Calculated properties

Task: estimate the r2SCAN result for an Al2 Te3(010) slab (No. 9) (12.7 Å thick layer).
Answer: surface energy 0.33 J/m²